[r²SCAN] Sc₄CoCu₃ (P4/mmm), (110)-oriented surface, thickness t = 11.2 Å: net magnetization = 0.07 μB/atom